When γ′-Co3Ta (+1.5% biaxial strain in the (001) plane) is calculated with PBEsol, the electronic density of states near the Fermi level (within about 0.2 eV) is 1.021 states/eV per atom, the average electron speed at the Fermi level is 2.477 10⁵ m/s, the energy relative to the unstrained structure is 6.593 meV atom⁻¹ and the mean in-plane stress σ_∥ (positive = tensile) is 5.857 GPa. When Si2W2Zr [P4/mbm] is calculated with vdW-DF-cx, the electronic density of states near the Fermi level (within about 0.2 eV) is 0.657 states/eV per atom.